Cu2Al3 (P-3m1), In substituting for Cu, 1 in 12 / WC (remark: doubtful: it includes the strain energy of another functional's geometry) / substitutional energy: 2.40 eV
BN, ultrathin sheet / DFT (PBEsol) / E_vac − E_VBM: 6.01 eV